Compound & Case & Functional & Remark & Core-level Zn 2p3/2 binding energy (from the vacuum level of the adsorbate-free surface, calibrated to one measured line) [eV] \\
\hline
ZnO(0001) (wurtzite, hydroxylated, 5.6 bridging OH/nm²) & surface Zn atom (bonded to 4 O; 1.3 Å below the adsorbate-free surface's top heavy atom) beside intact adsorbed trisilylamine, θ = 0.92 nm⁻² & PBEsol ΔSCF on r²SCAN+rVV10 geometries & its lab check passed, but had no case like this; the slab has an unscreened polarization field; the slab's own field lowers the top's lines by roughly 0.2 eV against the substrate's; its calibration, in a metal, may not carry over; at best metastable, as a reacted form is lower; a bond of the surface opens & 1024.29 \\
zinc-blende ZnS(110) with one H2S per top-layer Zn, one third dissociated to SH + H & surface Zn atom (bonded to 3 S, and to Br of the adsorbate; 2.0 Å below the adsorbate-free surface's top heavy atom) beside reacted HBr (split into Br (on Zn) and H (on S)), θ = 0.82 nm⁻² & r²SCAN ΔSCF on r²SCAN+rVV10 geometries & its lab check passed, but had no case like this; the surface is metastable, as it has a lower form; its calibration, in a metal, may not carry over; other products may be lower & 1026.44 \\